Pt9CuAl2 (P4/mmm); r2SCAN; density of states at the Fermi level with spin-orbit coupling 0.95 per eV per atom; E_coh with spin-orbit coupling 5.27 eV per atom
Mg5AuIn2 (Pbam); r2SCAN; density of states at the Fermi level with spin-orbit coupling 0.35 per eV per atom
HoCuPb (P63/mmc); r2SCAN; density of states at the Fermi level with spin-orbit coupling 0.33 per eV per atom
Y2Fe3Ir (P63/mmc); r2SCAN; density of states at the Fermi level with spin-orbit coupling 0.54 per eV per atom; E_coh with spin-orbit coupling 5.01 eV per atom
YInTe2 (R-3m); r2SCAN+rVV10; density of states at the Fermi level with spin-orbit coupling 0.02 per eV per atom
Y5Ir2Sn (I4/mcm); r2SCAN; density of states at the Fermi level with spin-orbit coupling 0.83 per eV per atom
Pt2ZrGa (Fm-3m); r2SCAN; density of states at the Fermi level with spin-orbit coupling 0.54 per eV per atom
YMg4Au5 (P4/mmm); r2SCAN; density of states at the Fermi level with spin-orbit coupling 0.37 per eV per atom
HfIn2 (Pnma); r2SCAN; density of states at the Fermi level with spin-orbit coupling 0.32 per eV per atom
PtSbS4 (C2/m); r2SCAN+rVV10; density of states at the Fermi level with spin-orbit coupling 0.65 per eV per atom
Zr5TaC6 (C2/m); r2SCAN; density of states at the Fermi level with spin-orbit coupling 0.17 per eV per atom; E_coh with spin-orbit coupling 7.74 eV per atom
Li4Zn2SnGe (P-4m2); r2SCAN; density of states at the Fermi level with spin-orbit coupling 0.016 per eV per atom
ScHf2Pt3 (Pmmn); r2SCAN; density of states at the Fermi level with spin-orbit coupling 0.50 per eV per atom; E_coh with spin-orbit coupling 6.38 eV per atom
Fe2BiO (I41/amd); r2SCAN; density of states at the Fermi level with spin-orbit coupling 0.46 per eV per atom
CoNi2Pt (Pmm2); r2SCAN; density of states at the Fermi level with spin-orbit coupling 1.03 per eV per atom; E_coh with spin-orbit coupling 4.78 eV per atom
Ir3AuBi8 (R-3); r2SCAN+rVV10; density of states at the Fermi level with spin-orbit coupling 0.71 per eV per atom